1. Co2InNa3O6 in C2/m: LDA+U (remark: doubtful: it includes the strain energy of another functional's geometry) ΔE_mix vs. R-3m NaCoO2 and R-3m NaInO2 60.78 meV/atom